{"compound": "Ti2Be3Zn", "space_group": "P6_3/mmc, hexagonal", "system": "(10-10) surface", "method": "DFT (r2SCAN)", "surface energy σ [J/m^2]": 2.26}
{"compound": "PbSb2O6-type calcium metaantimonate", "method": "hybrid DFT (HSE06)", "calculated smallest direct band-gap energy E_g,dir [eV]": 5.10}
{"compound": "ZnNiAl4O8", "space_group": "F-43m, cubic", "method": "DFT (r2SCAN)", "remark": "the magnetic order is undecided", "largest atomic magnetic moment [μB]": 1.63, "magnetisation μ_0M [T]": 0.18, "E(lowest non-FM order) − E(FM) [meV per magnetic atom]": -4}
{"compound": "MgV2O5", "space_group": "Cmcm, orthorhombic", "system": "(023) surface", "method": "r2SCAN+U", "E_ads(H2O) on a metal or metalloid ion [eV]": -1.83, "E_ads(CO) on a metal or metalloid ion [eV]": -0.90, "CO adsorption energy minus H2O adsorption energy on a metal/metalloid cation [eV]": 0.94}
{"compound": "PbMg7Ni16O32", "space_group": "C2, monoclinic", "method": "r2SCAN+U", "largest atomic magnetic moment [μB]": 1.62, "magnetisation μ_0M [T]": 0.37, "E(lowest non-FM order) − E(FM) [meV per magnetic atom]": 2}
{"compound": "HfTa3Ga2", "space_group": "Fmm2, orthorhombic", "system": "(100) surface", "method": "DFT (r2SCAN)", "surface energy σ [J/m^2]": 2.62}
{"compound": "AgMg2GaS4", "space_group": "I-42m, tetragonal", "method": "DFT (r2SCAN)", "lowest energy change on exchanging the positions of two dissimilar atoms [eV]": 0.52}
{"compound": "InAl2N3", "space_group": "Cmc2_1, orthorhombic", "system": "neutral N vacancy, N-rich", "method": "DFT (r2SCAN)", "energy of formation [eV]": 3.82}